Simulation summary

DFT-PBEsol run on L12 lanthanum tristannide [Pm-3m, cubic], +0.75% uniaxial strain along [001] finished: lowest Γ-point phonon frequency excluding acoustic modes (imaginary reported as negative) = 58.06 1/cm
DFT-PBE run on alumina [R-3, rhombohedral], -3% biaxial strain in the (0001) plane finished: lowest Γ-point phonon frequency excluding acoustic modes (imaginary reported as negative) = 277.2 1/cm, average electronic part of the relative permittivity = 3.092, n_avg (long-wavelength limit, mean over directions) = 1.758, birefringence (n_e − n_o) = -0.019; vs lab value: unstrained Al2O3 (R-3c): electronic permittivity = 3.1 (single crystal, 300 K); unstrained Al2O3 (corundum, R-3c): refractive index = 1.76 (average value); unstrained Al2O3 (phase not stated): size of the birefringence = 0.008
PET-MAD-S 1.6+D3(BJ) (machine-learned potential) run on Cs2Ca2Cl5Br [Cmmm, orthorhombic] finished: lowest Γ-point phonon frequency excluding acoustic modes (imaginary reported as negative) = -51.84 1/cm
SevenNet-0 (machine-learned potential) run on HfNb2TiSi8 [Cm] finished: lowest Γ-point phonon frequency excluding acoustic modes (imaginary reported as negative) = 89.35 1/cm
PET-MAD-S 1.6 (machine-learned potential) run on Rb4HCl3 [P4/mmm, tetragonal] finished: lowest Γ-point phonon frequency excluding acoustic modes (imaginary reported as negative) = 29.97 1/cm
MACE-MPA-0+D3(BJ) (machine-learned potential) run on Sb2Se2Te [R-3m, rhombohedral], +3% biaxial strain in the (0001) plane finished: lowest Γ-point phonon frequency excluding acoustic modes (imaginary reported as negative) = 60.54 1/cm
DFT (LDA) run on Ti2Fe4SnC [P4/mmm], at 10 GPa finished: lowest Γ-point phonon frequency excluding acoustic modes (imaginary reported as negative) = -262.2 1/cm
DFT-PBE run on Ru3HgC [Pm-3m, cubic] finished: lowest Γ-point phonon frequency excluding acoustic modes (imaginary reported as negative) = 76.27 1/cm
MACE-MPA-0 (machine-learned potential) run on L11 NiCu, at 1.5 GPa finished: lowest Γ-point phonon frequency excluding acoustic modes (imaginary reported as negative) = 122.2 1/cm
MACE-MPA-0+D3(BJ) (machine-learned potential) run on HfPtS4 [P2/m, monoclinic], -4.5% uniaxial strain along [001], other dimensions held finished: lowest Γ-point phonon frequency excluding acoustic modes (imaginary reported as negative) = 43.60 1/cm
PET-OMAD-S+D3(BJ) (machine-learned potential) run on pyrite-type RuS2 [Pa-3], at 9 GPa finished: lowest Γ-point phonon frequency excluding acoustic modes (imaginary reported as negative) = 187.8 1/cm
PET-MAD-S 1.6+D3(BJ) (machine-learned potential) run on tetradymite-type Sb2SeTe2 finished: lowest Γ-point phonon frequency excluding acoustic modes (imaginary reported as negative) = 43.83 1/cm
MACE-MPA-0 (machine-learned potential) run on filled skutterudite CeRu4P12, at 4 GPa finished: lowest Γ-point phonon frequency excluding acoustic modes (imaginary reported as negative) = 90.02 1/cm
DFT-PBEsol run on YGaN2 [R-3m, rhombohedral] finished: lowest Γ-point phonon frequency excluding acoustic modes (imaginary reported as negative) = 90.37 1/cm, average electronic part of the relative permittivity = 9.081, n_avg (long-wavelength limit, mean over directions) = 3.013
DFT (LDA) run on Al2AsSb [R3m], +1.5% shear strain between [1-100] and [0001] finished: lowest Γ-point phonon frequency excluding acoustic modes (imaginary reported as negative) = 56.35 1/cm
MACE-MPA-0 (machine-learned potential) run on HfTiVN3 [I4mm, tetragonal] finished: lowest Γ-point phonon frequency excluding acoustic modes (imaginary reported as negative) = 118.0 1/cm
PET-OMat-S (machine-learned potential) run on Ir3NiSi8 [R-3m, rhombohedral] finished: lowest Γ-point phonon frequency excluding acoustic modes (imaginary reported as negative) = 51.29 1/cm
SevenNet-l3i5 (machine-learned potential) run on Cd3HgS3Se [Pm, monoclinic] finished: lowest Γ-point phonon frequency excluding acoustic modes (imaginary reported as negative) = 27.14 1/cm
DFT-PBEsol run on CdZnSe2 [P63mc], +3% biaxial strain in the (0001) plane finished: lowest Γ-point phonon frequency excluding acoustic modes (imaginary reported as negative) = 29.69 1/cm
DFT-PBEsol run on ZrCo3B2 [P6/mmm, hexagonal] finished: lowest Γ-point phonon frequency excluding acoustic modes (imaginary reported as negative) = 148.6 1/cm
r2SCAN+rVV10 run on ZrHf2SSe5 [P3m1], +0.5% uniaxial strain along [0001] finished: lowest Γ-point phonon frequency excluding acoustic modes (imaginary reported as negative) = 17.60 1/cm
DFT (LDA) run on WNi [P4/mmm, tetragonal] finished: lowest Γ-point phonon frequency excluding acoustic modes (imaginary reported as negative) = 168.4 1/cm
GFN1-xTB (tight binding) run on α-tin, -0.75% biaxial strain in the (001) plane finished: lowest Γ-point phonon frequency excluding acoustic modes (imaginary reported as negative) = 213.9 1/cm
PET-OMAD-S (machine-learned potential) run on PbCdTe2 [R-3m, rhombohedral] finished: lowest Γ-point phonon frequency excluding acoustic modes (imaginary reported as negative) = 55.98 1/cm